[CCSD(T)//ωB97X-D3(BJ)] gaseous (COF)2, name: oxalyl fluoride (remark: not checked against measurements): EA_vert = 0.63 eV, anion VDE = 1.85 eV
[transition-state theory on rev-vdW-DF2//r2SCAN+rVV10] clean TiN(100), WOCl4 adsorbed, 1.16 nm² surface unit cell (remark: not checked against measurements): activation energy of non-dissociative desorption at 250 °C (Arrhenius) = 4.34 eV, decadic logarithm of the molecular desorption rate constant in s⁻¹ at 150 °C = -33.1, decadic logarithm of the molecular desorption rate constant in s⁻¹ at 250 °C = -23.2, decadic logarithm of the molecular desorption rate constant in s⁻¹ at 350 °C = -16.5, decadic logarithm of the molecular desorption rate constant in s⁻¹ at 450 °C = -11.7
[DD-PBE0 on HSE06 geometries] silicon, V_{Si}–Liᵢ complex, charge +1, spin 1, about Cs symmetry, nucleus: Si with 3 Si at 2.32 to 2.36 Å and 1 Li at 2.54 Å, 4.26 Å from the atom with the most spin: site spin magnetisation (Voronoi-cell integration) = 0.299 electrons
[r2SCAN on HSE06 geometries] cubic indium oxide, Zn_{In}, charge 0, spin 1/2, on the In site with 6 O at a mean 2.19 Å, about C2 symmetry, nucleus: O with 1 Zn at 2.10 Å and 3 In at 2.22 to 2.42 Å, with the most spin, mean of 2 alike (remark: a lower, rearranged state exists): electric quadrupole interaction constant eQV_zz/h of O-17 = -6.70 MHz, site spin magnetisation (Voronoi-cell integration) = 0.387 electrons
[LC-ωPBE-D3(BJ)/SMD//B3LYP-D4] Si-N bond breaking in silicon nitride (modeled by the cluster Si(NH₂)₃-NH₂) by H2O with assistance from 1,2-ethanediamine in aqueous solution, 3 additional explicit H₂O, etchant at 1 mol L⁻¹, associative reaction path (remark: this method missed its lab check): ΔG of the product complex vs. separated reactants (25 °C) = -31.6 kJ/mol
[r2SCAN] InGaZnO4 (space group P2/m), vacancy of In next to a vacancy of O, Ga and Zn ordered in rows, charge -1, on the O site with 1 Zn at 1.98 Å and 3 In at 2.15 to 2.17 Å and the In site with 6 O at 2.15 to 2.21 Å (remark: such values missed their lab check): defect-induced change in the 1s binding energy of one oxygen atom 2.4 Å from the center of the defect (initial-state model, relative to the perfect crystal) = -0.88 eV, defect-induced change in the 1s binding energy of one oxygen atom 2.5 Å from the center of the defect (initial-state model, relative to the perfect crystal) = -0.85 eV, average change in oxygen 1s binding energy from its perfect-crystal value for 2 atoms 2.8 Å from the defect center (initial-state approximation) = -1.25 eV, defect-induced change in the 1s binding energy of one oxygen atom 2.9 Å from the center of the defect (initial-state model, relative to the perfect crystal) = -0.11 eV, defect-induced change in the 1s binding energy of one oxygen atom 3.1 Å from the center of the defect (initial-state model, relative to the perfect crystal) = 0.36 eV, defect-induced change in the 1s binding energy of one oxygen atom 3.5 Å from the center of the defect (initial-state model, relative to the perfect crystal) = -1.54 eV
[transition-state theory on HSE06-D3(BJ)//r2SCAN+rVV10] Si(001)-2×1 with H background coverage around the reaction site and one Ge atom just beneath that site, reaction Cl* + H* → HCl(g) (recombinative desorption) at neighbouring atoms of two dimers in one row (Si-Cl and Si-H), surface cell area 2.36 nm² (remark: r2SCAN+rVV10 missed its lab check on barriers; the products lie above the transition state): log10 of the rate constant in s⁻¹ at 400 °C = -8.0, log10 of the rate constant in s⁻¹ at 600 °C = -2.9, log10 of the rate constant in s⁻¹ at 800 °C = 0.2, log10 of the rate constant in s⁻¹ at 1000 °C = 2.4
[rev-vdW-DF2//r2SCAN+rVV10] F-terminated α-cristobalite SiO₂(101) (4.9 F nm⁻²), etch step (*O)2SiF2 + CF4(g) → (*O)SiF3 + *OCF3 (CF4 breaking the Si-O back bond; once the site has reacted with 1 HF), 1.63 nm² supercell (remark: not checked against measurements): ΔE_ads prior to reaction (< 0 when bound) = -0.17 eV, energy of reaction (infinitely separated reactants to product) = 0.60 eV, product energy relative to the separated reactants at the best site found = 0.06 eV
[rev-vdW-DF2//r2SCAN+rVV10] hydroxylated monoclinic ZrO2(-111), with 4.5 bridging OH per nm², MoO2Cl2 adsorbed on a full inhibitor layer of trimethoxy(propyl)silane (bound by Si(nPr)(OMe)3 + H* → SiC5H13O2* + CH4O; 2.3 per nm²), 1.33 nm² cell (remark: not checked against measurements; includes a rearrangement of the surface): energy change on adsorption of the intact molecule (negative if bound) = -0.19 eV
[r2SCAN+rVV10] polar orthorhombic (Pca21) HfO2 with La on 6.25% of the cation sites, Al on 6.25% of the cation sites and compensating vacancies on 3.12% of the O sites, stress-free, one quasi-random Hf28La2Al2O62 cell (remark: not checked against measurements; the polar phase is strongly distorted): lattice parameter a = 5.247 Å, unit-cell edge b = 5.039 Å, c = 5.084 Å
[a collision-limit estimate on ωB97M-V//PBE0-D3(BJ)] gas-phase reaction La(NEt2)3 → La(NEt2)2 + NEt2 (remark: not checked against measurements): log10 of the upper limit to the high-pressure-limit rate constant (s⁻¹) at 200 °C = -17.8, log10 of the upper limit to the high-pressure-limit rate constant (s⁻¹) at 300 °C = -11.1, log10 of the upper limit to the high-pressure-limit rate constant (s⁻¹) at 400 °C = -6.4
[RPBE] NiAl (space group Pm-3m), Ni-Al divacancy (remark: the same calculation in r2SCAN missed its lab check on diffusion in compounds; its lowest form is 2 × Ni vacancy plus Ni on Al's site; a lower path may exist): diffusion barrier = 1.31 eV, diffusion activation energy Q, E_f + Em, stoichiometric composition at 300 °C = 2.94 eV, migration energy referenced to the lowest-energy metastable state on the migration path = 1.22 eV, Esp − E_unrec, saddle point minus unreconstructed defect = 0.77 eV
[HISS] stack of Al2O3 on As-terminated In0.5Ga0.5As(001), interface 1, the upper As-terminated (001) face of In0.5Ga0.5As against Al2O3 (remark: one small model of the interface; the alloy is an ordered stand-in; the same calculation in HSE06 missed its lab check): VBO, In₀.₅Ga₀.₅As relative to a-Al₂O₃, Ev(In₀.₅Ga₀.₅As) − Ev(a-Al₂O₃) = 4.67 eV, CB offset for electrons in In₀.₅Ga₀.₅As at the barrier of amorphous Al₂O₃, EC(a-Al₂O₃) − EC(In₀.₅Ga₀.₅As) = 0.99 eV
[HSE06] W_Ga + H near the interface of amorphous Al₂O₃ on amorphous InGaZnO₄, 0.5 Å into the a-InGaZnO₄ from interface 1 (remark: one site in one model; includes a wider rearrangement of the stack; not checked against measurements): detachment energy of hydrogen as a free atom, with the charge state staying at +2 = 2.31 eV
[ωB97M-V//ωB97X-D3(BJ)] the gas-phase dissociation SnCl2Br⁻ → SnClBr⁻ + Cl (remark: not checked against measurements): D(0 K) = 4.30 eV
[r2SCAN] monoclinic (P21/c) ZrO2 with uncompensated vacancies on 3.12% of the O sites, clamped to the polar phase's (111) plane at 0% biaxial strain, in its own lowest orientation, Zr32O62 cell (remark: not checked against measurements; the monoclinic phase is strongly distorted): smallest pseudocubic lattice constant = 5.105 Å, intermediate pseudocubic lattice constant = 5.204 Å, long-axis lattice parameter of the pseudocubic cell = 5.405 Å
[ωB97M-V//ωB97X-D3(BJ)] gas-phase OH elimination from CuCl(OH)⁻ yielding CuCl⁻ (remark: not checked against measurements; the double hybrid and the other functionals disagree): D(0 K) = 4.51 eV
[LAK on r2SCAN geometries] amorphous indium gallium zinc oxide with an atomic ratio of In:Ga:Zn = 5:1:3, Zn atom (bonded to 4 O; to 5 O without the defect; 2.19 Å from the defect) at an O vacancy holding one H (charge +1; as H on metal; the missing O was bonded to 3 In and 1 Zn; nearest metals In at 2.0 Å, In at 2.2 Å, Zn at 2.2 Å, In at 2.7 Å and In at 3.5 Å) (remark: such values missed their lab check; a learned potential made the glass): ⁶⁷Zn NMR quadrupolar coupling parameter C_Q = 27.7 MHz
[DD-RSH-CAM] GaAl7N8 (space group Cm), P on Ga's site, an ordered alloy: (+2/0) charge transition level above the VBM = 4.59 eV, (+2/0) charge transition level below the CBM = 1.40 eV
[rev-vdW-DF2] Co(CO)3(NO) adsorbed on Si-terminated CoSi2(111) precovered with 3.6 CO per nm², 1.12 nm² cell: maximum Co-C bond length within the adsorbate = 1.80 Å, carbon–oxygen bond length in the adsorbate = 1.15 Å, cobalt–nitrogen bond length in the adsorbate = 1.65 Å, nitrogen–oxygen bond length in the adsorbate = 1.16 Å
[r2SCAN+rVV10] layered hexagonal AlN (layers constrained to be planar) co-doped with 4.17% Ti on the cation sublattice and 4.17% C on the anion sublattice, σ = 0, single SQS configuration, Al₄₆Ti₂C₂N₄₆: Bader charge of Al (average) = 2.52 e, Bader charge of Ti (average) = 2.02 e, Bader charge of N (average) = -2.49 e, Bader charge of C (average) = -2.84 e
[r2SCAN+rVV10//rev-vdW-DF2] surface reaction cyclo[C(CH₂CH₃)(SiH₂)CHCHCHCH](ads) → EtCp(ads) + SiH₂(ads) on NiSi₂(111) with Si termination (remark: not checked against measurements): reaction energy at infinite separation of the adsorbed species = -0.02 eV
[rev-vdW-DF2] bare Cu2O(111), ordered monolayer of the phosphonic acid C11H25O3P (R-PO(OH)2 → RPO3H* + H*, R = undecyl, H* on a surface anion), 4.84 molecules per nm², 3 per cell (remark: this kind of calculation missed its lab check; such changes were mostly too negative; a non-stoichiometric surface may be more stable; not every molecule is bonded to the surface; protons moved, so the layer isn't quite the equation's product; includes a rearrangement of the surface): change in work function after coating, taken as the vacuum-level step with band bending neglected = -1.05 eV
[r2SCAN] amorphous indium gallium zinc oxide with an atomic ratio of In:Ga:Zn = 2:1:2, Ga atom (bonded to 4 O; 3.82 Å from the defect) at interstitial H (charge -1; as a hydroxyl; nearest metals Zn at 2.6 Å, In at 2.7 Å, In at 2.7 Å, Zn at 2.9 Å and In at 2.9 Å) (remark: not checked against measurements; a learned potential made the glass; it may ionize in a larger cell; metals trap two of the electrons, and in HSE06 such forms are almost never as stable as charge +1; without the cell's charged background, about 0.2 eV higher per unit of positive charge; with the core hole its sign may differ): initial-state Ga 1s core-level binding energy shift relative to the Ga average in the defect-free film = 0.09 eV, Ga 1s binding energy shift without final-state effects, relative to the same atom in the absence of the defect = -0.03 eV